freestanding (101)-oriented tetragonal HfO2 (P42/nmc) thin film with a thickness of 5 cation layers, indexed on a 3.6 × 3.6 × 5.2 Å cell, with 1 NH3 taken up on each face per 45 Å² cell by r2SCAN+rVV10 (remark: not checked against measurements; it may have no barrier to the lower form; only metastable) => average bond length of surface NH3 bonded to 1 metal atom 2.30 Å, average Bader charge on surface NH3 species coordinated to 1 metal atom 0.08 e, avg. bond length of surface O (CN = 2) 2.05 Å, average Bader charge of 2-fold coordinated surface O -1.31 e, avg. bond length of surface O (CN = 3) 2.14 Å, average Bader charge of 3-fold coordinated surface O -1.34 e